harmonic transition-state theory on r2SCAN+rVV10//rev-vdW-DF2 gives CH₃C(CH)NCHCHNC(CH)CH₃* → CH₃C(CH)NCHCHN* + CH₃CCH* on Al/Ni-terminated NiAl(110) (remark: the same calculation in rev-vdW-DF2 missed its lab check on barriers) a log10 of the forward rate constant in s⁻¹ (200 °C) of 0.9, a log10 of the forward rate constant in s⁻¹ (300 °C) of 3.0, a log10 of the forward rate constant in s⁻¹ (400 °C) of 4.5 and a log10 of the backward rate constant in s⁻¹ (300 °C, per site at unit coverages) of -3.0. PBE0-D3(BJ) predicts that gaseous Sb(SMe)3 has a dipole moment of 1.05 D, a HOMO energy of -6.61 eV, a computed HOMO-LUMO gap of 5.23 eV, a zero-point energy of 307.4 kJ/mol, a standard entropy at 298 K of 485 J/(mol K) and a harmonic wavenumber of the strongest infrared band of 3058 cm-1. BEEF-vdW on rev-vdW-DF2 geometries predicts that an ordered monolayer of the thiol C12H26S (R-SH → RS* + H*, R = dodecyl, H* on a surface anion) on clean (101) facet of anatase-phase TiO₂ (2.58 × 10¹⁴ molecules/cm², 1 per cell) (remark: this kind of calculation missed its lab check; such changes were mostly too negative; protons moved, so the layer isn't quite the equation's product) has a change in work function on coating (the step in the vacuum level, with no band bending) of -1.24 eV. GGA-PBEsol gives Hf-site Sn in m-hafnium dioxide (defect charge of -2) a distance from Sn to O (the nearest O) of 2.13 Å, a stretching force constant between Sn and O (the nearest O) of 5.4 eV/Å², a distance from Sn to O (the 2nd nearest O) of 2.16 Å, a stretching force constant between Sn and O (the 2nd nearest O) of 3.9 eV/Å², a distance from Sn to O (the 3rd nearest O) of 2.29 Å and a stretching force constant between Sn and O (the 3rd nearest O) of 1.5 eV/Å².